Simulation summary

We ran r2SCAN on a Ga atom (bonded to 4 O; 3.73 Å from the defect) at an O vacancy holding one H (charge -1; as H on metal; the missing O was bonded to 2 In, 1 Ga and 1 Zn; nearest metals Zn at 1.6 Å, Ga at 2.2 Å, In at 2.4 Å, Ga at 3.1 Å and In at 3.3 Å) in amorphous-phase InGaZnO4 (remark: such values missed their lab check; a learned potential made the glass; metals trap two of the electrons, and in HSE06 such forms are almost never as stable as charge +1) and found that its NQCC C_Q for Ga-71 is 21.2 MHz and its EFG tensor asymmetry is 0.77.

We ran r2SCAN on a Ga atom (bonded to 4 O; 2.47 Å from the defect) at interstitial H (charge +1; as a hydroxyl; nearest metals Ga at 2.5 Å, Zn at 2.6 Å, Zn at 2.6 Å, Zn at 2.7 Å and Zn at 2.7 Å) in amorphous multicomponent oxide with In, Ga and Zn cations in a mole ratio of 1:3:2 (remark: such values missed their lab check; a learned potential made the glass) and found that its NQCC C_Q for Ga-71 is 20.6 MHz and its EFG tensor asymmetry is 0.42.

We ran LAK on r2SCAN geometries on a Ga atom (bonded to 4 O at 1.84 to 1.90 Å) in amorphous multicomponent oxide with In, Ga and Zn cations in a mole ratio of 2:1:3 (melt-quench model no. 2, without defects) (remark: such values missed their lab check; a learned potential made the glass) and found that its NQCC C_Q for Ga-71 is -8.1 MHz.

We ran r2SCAN on a Ga atom (bonded to 5 O; to 4 O without the defect; 2.56 Å from the defect) at interstitial H (charge -1; as a hydroxyl; nearest metals Ga at 2.6 Å, Ga at 2.6 Å, Ga at 2.8 Å, Ga at 2.8 Å and Ga at 2.9 Å) in amorphous-phase Ga2O3 (remark: such values missed their lab check; a learned potential made the glass; metals trap two of the electrons, and in HSE06 such forms are almost never as stable as charge +1) and found that its NQCC C_Q for Ga-71 is 15.4 MHz and its EFG tensor asymmetry is 0.29.

When a Ga atom (neighbours O at 1.91, 1.93, 2.00 and 2.10 Å; H at 1.57 Å; nearest metal Ga at 3.09 Å; 1.57 Å from the defect) at an O vacancy holding one H (charge -1; as H on metal; the missing O was bonded to 1 In and 2 Ga; nearest metals Ga at 1.9 Å, In at 2.0 Å, Ga at 2.4 Å, Ga at 3.4 Å and Ga at 3.6 Å) in indium gallium oxide (amorphous, 1 In per 5 Ga) is calculated with HSE06 on r2SCAN geometries (remark: such values missed their lab check; a learned potential made the glass; metals trap two of the electrons, and in HSE06 such forms are almost never as stable as charge +1; the sign means little, as η is near 1), the NQCC C_Q for Ga-71 is -20.8 MHz and the EFG tensor asymmetry is 0.92.

When a Ga atom (bonded to 4 O; 3.75 Å from the defect) at interstitial H (charge +1; as a hydroxyl; nearest metals Ga at 2.2 Å, Ga at 2.5 Å, Ga at 2.7 Å, In at 2.8 Å and Ga at 3.3 Å) in amorphous In-Ga-Zn oxide (In:Ga:Zn = 2:2:1) is calculated with r2SCAN (remark: such values missed their lab check; a learned potential made the glass), the NQCC C_Q for Ga-71 is -13.2 MHz and the EFG tensor asymmetry is 0.18.

When a Ga atom (bonded to 4 O at 1.82 to 1.89 Å) in amorphous multicomponent oxide with In, Ga and Zn cations in a mole ratio of 5:1:3 (melt-quench model no. 3, without defects) is calculated with LAK on r2SCAN geometries (remark: such values missed their lab check; a learned potential made the glass), the NQCC C_Q for Ga-71 is 14.0 MHz.

We ran HSE06 on r2SCAN geometries on a Ga atom (bonded to 6 O; 2.51 Å from the defect) at interstitial H (charge +1; as a hydroxyl; nearest metals Ga at 2.4 Å, Ga at 2.5 Å, Ga at 2.6 Å, Ga at 2.6 Å and In at 2.7 Å) in amorphous multicomponent oxide with In, Ga and Zn cations in a mole ratio of 1:4:1 (remark: such values missed their lab check; a learned potential made the glass) and found that its NQCC C_Q for Ga-71 is -12.5 MHz.

We ran HSE06 on r2SCAN geometries on a Ga atom (bonded to 5 O; to 4 O without the defect; 2.95 Å from the defect) at interstitial H (charge -1; as a hydroxyl; nearest metals In at 2.5 Å, In at 2.6 Å, In at 2.6 Å, Ga at 2.9 Å and In at 3.0 Å) in amorphous multicomponent oxide with In, Ga and Zn cations in a mole ratio of 1:2:1 (remark: such values missed their lab check; a learned potential made the glass; it may ionize in a larger cell; metals trap two of the electrons, and in HSE06 such forms are almost never as stable as charge +1; includes a lasting rearrangement of the glass) and found that its NQCC C_Q for Ga-71 is 25.4 MHz.

When a Ga atom (bonded to 4 O; 3.18 Å from the defect) at an O vacancy holding one H (charge +1; as H on metal; the missing O was bonded to 2 In and 1 Ga; nearest metals Ga at 1.6 Å, In at 2.1 Å, In at 2.9 Å, In at 3.1 Å and Ga at 3.2 Å) in amorphous multicomponent oxide with In, Ga and Zn cations in a mole ratio of 4:2:3 is calculated with LAK on r2SCAN geometries (remark: such values missed their lab check; a learned potential made the glass), the NQCC C_Q for Ga-71 is 14.8 MHz.

We ran LAK on r2SCAN geometries on a Ga atom (bonded to 5 O; to 4 O without the defect; 3.88 Å from the defect) at an O vacancy holding one H (charge -1; as H on metal; the missing O was bonded to 1 In, 2 Ga and 1 Zn; nearest metals Zn at 1.5 Å, Ga at 1.8 Å, Ga at 2.1 Å, Zn at 2.6 Å and In at 3.6 Å) in amorphous multicomponent oxide with In, Ga and Zn cations in a mole ratio of 2:3:1 (remark: such values missed their lab check; a learned potential made the glass; metals trap two of the electrons, and in HSE06 such forms are almost never as stable as charge +1) and found that its NQCC C_Q for Ga-71 is -12.1 MHz.

When a Ga atom (bonded to 4 O; 2.86 Å from the defect) at interstitial H (charge -1; as H on metal; nearest metals Ga at 1.5 Å, Ga at 2.6 Å, Ga at 2.9 Å, In at 2.9 Å and In at 3.3 Å) in indium gallium oxide (amorphous, 2 In per 1 Ga) is calculated with LAK on r2SCAN geometries (remark: such values missed their lab check; a learned potential made the glass; usually not the lowest form at this charge; includes a lasting rearrangement of the glass; the sign means little, as η is near 1), the NQCC C_Q for Ga-71 is 14.1 MHz.